Simulation summary

Formula, Symmetry, System, Method, Remark, Substitution energy [eV]
CaCo2SiP, I4mm, "Ru substituting for Co, 1 in 10", optPBE-vdW, doubtful: it includes the strain energy of another functional's geometry, -0.1
Hf2ZrC2N, P3m1, "Mo substituting for Hf (next to 3 C and 3 N), 1 in 8", MACE-MPA-0 (machine-learned potential), -, 2.6
rhombohedral As2Te3, -, "Y substitutional on Te (Y_Te) (3-fold site), 1 in 21", rVV10, -, -1.5
In2Ga2P3As, Cm, "Pb substituting for In (next to 4 P), 1 in 8", r2SCAN+rVV10, -, 1.7